DFT results

DFT-PBEsol predicts that Ca-doped SrTiO₃ perovskite (6 Ca replacing Sr per 8 f.u.) (single SQS cell, stress σ = 0, SG P42mc, pseudocubic setting with a ≤ b ≤ c) (remark: not checked against measurements; the perovskite cell's tilts and polarity may come from its cation order; the cell is polar, so this may be a frozen ferroelectric's response; omits the quantum motion that keeps real SrTiO3 non-polar; includes local shifts around the defects) has an ionic polarisation using formal charges of 25.4 μC/cm2.